Simulation summary

cubic ordered Mg0.75Zn0.25S (space group Pm-3m, #221) was studied in PBEsol+D3(BJ), where its theoretical occupied-unoccupied gap equals 0.069 eV.
Within DFT-LDA, the (110) surface plane of MoSi2-type AlAu2 (space group I4/mmm, #139) (11.7 Å thin film) is found to have a specific surface energy of 0.98 J/m2.